Simulation summary

With vdW-DF-cx, we obtain for a neutral Al-on-P antisite in trigonal AlInPSb [P3m1] (36-site supercell) (remark: doubtful: the moment doesn't fit the electron count, so bands are partly filled on this k-mesh) a net spin moment of the cell of 1.498 μB and a largest spin moment on one atom of 0.376 μB.